Computed values

| Crystal | Space group | System | Theory | Remark | Result |
|---|---|---|---|---|---|
| Ga6P3As2Sb | Cm | neutral Ga vacancy (site 1 of 6), 36-atom cell | DFT-HSE06 | - | computed largest spacing between adjacent energy levels near the Fermi level 1.122 eV; computed highest occupied to lowest unoccupied eigenvalue gap 0.000 eV |
| RuPS | #14 | - | DFT-PBEsol | - | minimum nearest-neighbour distance 2.238 angstrom |
| La2IrRhB2N2 | P-4m2 | - | r²SCAN+SOC | - | electronic density of states near the Fermi level (within about 0.2 eV) 0.201 states/eV per atom |
| Ru2Al3 | #139 | Li on the Ru site (Li_Ru), 1 in 18 | DFT-HSE06 | - | electronic density of states near the Fermi level (within about 0.4 eV) 0.199 states/eV per atom |
| VNiSi | #156 | Ge on the Si site (Ge_Si) (next to 4 Ni), 1 in 12 | DFT-r2SCAN | - | lattice parameter a 3.809 angstrom; cell parameter along the c axis 9.747 angstrom; average nearest-neighbor distance at the 4-coordinate dopant site 2.361 angstrom; lattice volume change on a per-atom basis 0.574 % |
| CaRh2P2 | #139 | Pt on the Rh site (Pt_Rh), 1 in 10 | PET-MAD-S 1.6 (machine-learned potential) | - | ΔE_sub 0.6 eV |
| (010) Mg3ZnO4 surface | #8 | 4.9 Å film | DFT-HSE06 | - | computed smallest valence-to-conduction band gap at the same k-point 3.980 eV |
| Zr2RuGa8 | #123 | neutral Ru on the Zr site (Ru_Zr), 44-atom cell, from the pure elements | PET-MAD-S 1.6 (machine-learned potential) | - | defect formation energy 2.8 eV |
| Pt2CuS4 | #10 | Ag on the Cu site (Ag_Cu), 25% Ag | DFT-PBEsol | - | computed highest occupied to lowest unoccupied eigenvalue gap 0.135 eV |
| Ti7Al6 | R-3m | neutral Ti vacancy (15-fold site), 52-atom cell | DFT-PBEsol | - | electronic density of states near the Fermi level (within about 0.4 eV) 0.875 states/eV per atom |
| Ca2Zn4Ga3Si | #115 | neutral Ca vacancy (V_Ca), 30-atom cell, from the pure elements | DFT-HSE06 | doubtful: it includes the strain energy of another functional's geometry | defect formation energy 3.2 eV |
| Ti2Ge | - | film, in (10-10) orientation,, about 12 Å thick, with W for the outermost Ti | mBEEF | - | electron work function 4.6 eV |
| VCr7 | #139 | - | DFT-r2SCAN | doubtful: the reference from which the result counts may be unsound | formation energy from the elements 0.2 eV/atom |
| Ir2PdSn4 | R-3m | (10-11) surface, 3.6 Å film | DFT-r2SCAN | - | surface energy γ 1.0 J/m^2 |
| tiemannite (mercuric selenide) | - | Zr on the Hg site (Zr_Hg), 1 in 16 | r²SCAN+rVV10 | - | computed highest occupied to lowest unoccupied eigenvalue gap 0.000 eV |
| GaAl3P2As2 | #38 | - | DFT-HSE06 | - | harmonic mean of the directional hole effective masses 0.265 m_0; polycrystalline shear modulus in the Voigt-Reuss-Hill approximation 48.56 GPa; Hill-averaged Young's modulus 121.7 GPa; Poisson's ratio from the Hill-averaged bulk and shear moduli 0.253; empirically predicted hardness H_V 7.333 GPa; longitudinal sound velocity v_l (polycrystalline) 6.509 km/s |
| La3Co2Ni4 | C2/m | (010) surface, 4.0 Å film | PET-OMat-S (machine-learned potential) | - | surface energy γ 1.1 J/m^2 |
| Zr2CoNiSb2 | I-42d | (110) surface, 4.3 Å film | BEEF-vdW | - | electronic density of states near the Fermi level (within about 0.2 eV) 1.450 states/eV per atom |
| (110) Fe5Co2Pt2Ni surface | #99 | 7.6 Å film | DFT-HSE06 | - | magnetization M 2.2 μB per atom |
| CaMnIrGe2 | #119 | - | PET-OMat-S (machine-learned potential) | - | elastic stiffness coefficient c44 48.80 GPa; Poisson's ratio from the Hill-averaged bulk and shear moduli 0.293 |
| PbSnSSe | #11 | Te on the Se site (Te_Se), 1 in 8 | DFT-r2SCAN | doubtful: the cells may differ in a second way, such as a distortion that only some of them made, so their differences needn't come from the stated change | ΔE_sub 0.4 eV |
| InGa3Se3S | - | nanosheet | DFT-HSE06 | - | computed largest spacing between adjacent energy levels near the Fermi level 2.633 eV; computed highest occupied to lowest unoccupied eigenvalue gap 2.633 eV |
| (101) Ti5AlSb2 surface | #140 | 11.5 Å film | DFT-HSE06 | doubtful: it includes the strain energy of another functional's geometry | surface energy γ 1.7 J/m^2 |
| Sc3Rh2In3 | #189 | Ag on the Rh site (Ag_Rh), 1 in 6 | DFT (LDA) | - | electronic density of states near the Fermi level (within about 0.4 eV) 0.611 states/eV per atom |